First-principles data

[rev-vdW-DF2] uncovered (110) surface of TiO2 with the rutile structure, ordered monolayer of the phosphonic acid C2H7O3P (R-PO(OH)2 → RPO3H* + H*, R = ethyl, H* on a surface anion), Γ = 3.49 molecules nm⁻², 2/cell (remark: sensitive to the slab's thickness; protons moved, so the layer isn't quite the equation's product): mean number of bonds to the surface = 1.5 per molecule, mean bond length from the molecule's O to the surface's Ti = 2.08 Å
[rev-vdW-DF2] clean α-Al2O3(0001) surface, ordered monolayer of the carboxylic acid C13H26O2 (R-COOH → RCOO* + H*, R = dodecyl, H* on a surface anion), Γ = 2.56 molecules nm⁻², 1/cell: mean number of bonds to the surface = 2 per molecule, mean bond length from the molecule's O to the surface's Al = 1.88 Å
[rev-vdW-DF2] uncovered (110) surface of SnO2 with the rutile structure, ordered monolayer of the phosphonic acid C7H9O3P (R-PO(OH)2 → RPO3H* + H*, R = benzyl, H* on a surface anion), Γ = 2.33 molecules nm⁻², 1/cell (remark: sensitive to the slab's thickness; protons moved, so the layer isn't quite the equation's product): mean number of bonds to the surface = 2 per molecule, mean bond length from the molecule's O to the surface's Sn = 2.06 Å
[rev-vdW-DF2] bare NiAl(110), ordered monolayer of the phosphonic acid C6H7O3P (R-PO(OH)2 → RPO3* + H2, R = phenyl), 3.46 molecules per nm², 2 per cell (remark: the molecules pull a cation off the surface, and may etch it): mean number of bonds to the surface = 4 per molecule, mean bond length from the molecule's O to the surface's Al = 1.89 Å, bond length from the molecule's O to the surface's Ni = 2.14 Å